First-principles data

Within PBE, TiCrMn (P4122) is found to have a theoretical Eg of 0.00 eV. Within PBE, K2Mn3S4 (P2/c) is found to have a calculated density of 3.00 g/cc, a formation energy with respect to competing phases of -78 meV/atom and an atomisation energy per atom of 3.80 eV per atom. Experimentally, K2Mn3S4 (orthorhombic) has a density of 2.85 g/cm³ (single crystal, pycnometry). Within r2SCAN+U, Mn3Fe2O2F8 (P-421m) is found to have a calculated density of 4.20 g/cc and a formation energy with respect to competing phases of 32 meV/atom. Within r2SCAN+rVV10, HfOS (P3m1) is found to have an atomic volume of 16.9 Å^3/atom. ScNi3Be2 (P6/mmm) was studied in r2SCAN, where its G equals 96.6 GPa and its modulus of elasticity in tension equals 241 GPa. Within r2SCAN+rVV10, Al3O4F (P-1) is found to have a calculated density of 3.83 g/cc, a formation energy with respect to competing phases of 26 meV/atom and an atomisation energy per atom of 6.37 eV per atom. Within HSEsol, Tl3InCl6 (P312) is found to have an atomic volume of 34.5 Å^3/atom. Within r2SCAN, Na2VO2 (C2/m) is found to have a total magnetic moment per atom of 0.03 μB per atom. Within r2SCAN, NbRhAs (Pnma) is found to have a calculated density of 9.73 g/cc, a formation energy with respect to competing phases of 19 meV/atom, an atomisation energy per atom of 5.58 eV per atom and a DOS(EF) of 0.61 per eV per atom. Within r2SCAN, NaCuCo2O4 (P63/mmc) is found to have an atomic volume of 9.5 Å^3/atom. Within PBEsol+DMFT at 600 K with a fixed double counting, paramagnetic, Ti2Fe3Si (P63/mmc) (double counting: fixed, kelvin: 600) is found to have an Eg (DMFT, paramagnetic) of 0.0 eV, a DMFT quasiparticle mass enhancement m*/mb of 2.2, a γ_DMFT per f.u. of 80.1 mJ/(mol K²), a largest long-lived local moment of the paramagnet along a single axis from dynamical mean-field theory of 0.9 μ_B and a largest DMFT instantaneous on-site magnetic moment (z component) of 1.94 μ_B. NaHSO4 (Cc) was studied in DD-r2SCANH, where its theoretical Eg equals 10.93 eV.